When rhombohedral Ni2Cu2Al3 (R3m) is calculated with MS0, the DOS within ~0.2 eV of E_F is 0.510 states/eV per atom.
When tetragonal Nb4Mo (I4/m) is calculated with PBEsol, the volume per atom is 17.0 Å3/atom.
When orthorhombic NaNpCO5(100) (Pmn21) (t_film = 12.2 Å) is calculated with PBEsol (remark: doubtful), the electron work function is 3.30 eV.
When a neutral Au-on-Te antisite in Au2AgAlTe4 (I-42m) (32-atom cell) is calculated with r2SCAN, the average outward movement of the atoms coordinating the defect site is 0.032 Å and the largest host-atom relaxation distance is 0.270 Å.
We ran PBEsol on monoclinic ordered In0.2Ga0.8As(010) (Cm) (t_film = 6.1 Å) and found that its calculated energy gap is 0.20 eV. In experiments on In0.2Ga0.8As (alloy, F-43m), the band gap is 1.13 eV (film, 300 K, direct, epitaxial single crystal on (100) GaAs, n = 1e17 to 1e18 cm-3, electroreflectance).
We ran HSE06+D3(BJ) on a neutral S vacancy (site 1 of 6) in HfZrPtS6 (P3m1) (36-atom cell) (remark: doubtful: a hybrid seldom loses a moment, so this one has probably kept a false state from its start) and found that its calculated largest energy gap near the Fermi level is 1.076 eV, its calculated occupied-unoccupied gap is 0.062 eV, its total magnetization of the cell is 0.000 μ_B and its largest local spin magnetic moment μ_spin is 0.023 μ_B.
We ran HSE06+D3(BJ) on Li(i)^0 in monoclinic Ge3As2P (C2/m) (supercell of 36 atoms) and found that its calculated largest energy gap near the Fermi level is 0.919 eV and its calculated occupied-unoccupied gap is 0.000 eV.
When a (110)-oriented film of Zr2TaFe (approximately 9 Å thick, with Co on the outermost Fe sites) is calculated with BLYP, the DOS within ~0.2 eV of E_F is 0.899 states/eV per atom.